Calculated properties

α-cristobalite SiO2(101) with 4.9 Q³ silanols/nm², surface O atom (bonded to H and Si, and to Ga of the adsorbate; 0.1 Å above the adsorbate-free surface's top heavy atom) beside intact adsorbed Ga(tBu)3, areal coverage of 0.61 per square nanometer
functional: HSE06 ΔSCF on r2SCAN+rVV10 geometries
remark: its lab check passed, but had no case like this
O 1s BE (vs. E_vac of the adsorbate-free surface, one-point calibration to experiment): 538.69 eV
O 1s BE shift from the substrate signal: 0.74 eV

aminated monoclinic HfO2(001), with 3.8 bridging NH2 and 3.8 bridging OH per nm², O atom (bonded to N of the surface) of reacted O3 (split into HO2 (with H from the slab, on Hf) and H2NO (with NH2 from the slab, with no bond to the surface)), coverage 0.95 per nm²
functional: PBEsol ΔSCF on r2SCAN+rVV10 geometries
remark: its lab check passed, but had no case like this; the surface is metastable, as it has a lower form; other products may be lower; less sure, as electrons probably drifted into a level that the hole pulls down
O 1s BE (vs. E_vac of the adsorbate-free surface, one-point calibration to experiment): 537.18 eV
O 1s BE shift from the substrate signal: 2.37 eV

hydroxylated α-Al2O3(0001) termination with 15.3 μ-OH/nm², O atom (bonded to C and Al; accepting an H bond from O; one of 3 alike) of intact adsorbed Al(OMe)3, areal coverage of 0.73 per square nanometer
functional: HSE06 ΔSCF on r2SCAN+rVV10 geometries
remark: its lab check passed, but had no case like this
O 1s BE (vs. E_vac of the adsorbate-free surface, one-point calibration to experiment): 535.95 eV
O 1s BE shift from the substrate signal: 1.79 eV